* RbLi2Br2Cl (Cmcm): r2SCAN+rVV10 hole mass (along c) 1.9 m_e, hole mass (along b) 2.2 m_e, hole mass (along a) 7.7 m_e
* CaLa2RuO6 (P21/c): r2SCAN Curie temperature 30 K, mean field temperature 40 K, Curie Weiss temperature 40 K, magnon bandwidth 15 meV, spin wave stiffness 51 meV Å², exchange stiffness 0.30 pJ/m
* Ba6Co25S27 (P-1): HSE06 theoretical least direct gap 0.95 eV
* GdYV2O8 (I-4m2): r2SCAN with spin–orbit coupling spin magnetisation 0.50 T
* CaBiS2Cl (C2/m): r2SCAN+rVV10 distance to the next valence band 0.28 eV
* Rb2KAlCl6 (Fm-3m): r2SCAN+rVV10 electrons per atom (filled shells, Rb 4p) 6.0, band centre from the valence band top (filled shells, Rb 4p) -8.91 eV, electrons per atom (filled shells, K 3p) 6.0, band centre from the valence band top (filled shells, K 3p) -11.21 eV, electrons per atom (filled shells, Al 3p) 1.6, electrons per atom (filled shells, Cl 3p) 5.6
* MnIn2AlSe6 (C2/c): r2SCAN+rVV10 mean Bader charge (Mn) 1.21 e, mean Bader charge (In) 1.15 e, mean Bader charge (Al) 2.24 e, mean Bader charge (Se) -0.96 e
* MgTiZnGa (Pmmm): r2SCAN volume 16 Å³/atom
* CeSc2WO8 (Cmmm): r2SCAN shifted to the HSE06 gap refractive index at 589 nm (along a) 2.32, refractive index at 589 nm (along b) 2.10, refractive index at 589 nm (along c) 2.28
* Ta6W5Rh (Immm): r2SCAN (remark: metallic, and in good metals electrons carry most of the heat) bulk over shear modulus 2.42, longitudinal sound speed 4.78 km/s, transverse sound speed 2.47 km/s, mean sound speed 2.76 km/s, Debye temperature 322 K, minimum lattice thermal conductivity 0.83 W/(m K)
* Y4TiSi2O9F6 (Cmcm): r2SCAN field gradient Vzz (Ti) -3.87 ×10²¹ V/m², field gradient's asymmetry (Ti) 0.14, quadrupole coupling size (Ti) 23.1 MHz, highest NQR line (Ti) 4.95 MHz, field gradient Vzz (Si) -1.84 ×10²¹ V/m², field gradient's asymmetry (Si) 0.34
* Sc3Se (Cmcm): r2SCAN electrons per atom (filled shells, Sc 3d) 2.0, band centre from the Fermi level (filled shells, Sc 3d) -1.24 eV, electrons per atom (filled shells, Se 4p) 4.6, band centre from the Fermi level (filled shells, Se 4p) -5.23 eV